Task: estimate the DFT-r2SCAN result for Hf2Pd3Pt3 (Pmmm).
Answer: calculated band gap with spin-orbit coupling 0.00 eV

Task: estimate the DFT-r2SCAN result for Ti6Ga2As (P-62m).
Answer: wavelength (dip in reflectance) 540 nm and reflectance (dip in reflectance) 43 %

Q: What does DFT-r2SCAN give for Sc4MgRh2Pd (R-3m)?
A: The permittivity at 633 nm (ε1) is -0.32 and the permittivity at 633 nm (ε2) is 11.

Task: estimate the DFT-r2SCAN result for GaSnTaO6 (P-31c).
Answer: bulk over shear modulus 2.06, longitudinal sound speed 6.79 km/s, transverse sound speed 3.68 km/s, mean sound speed 4.11 km/s, Debye temperature 549 K and minimum lattice thermal conductivity 1.6 W/(m K)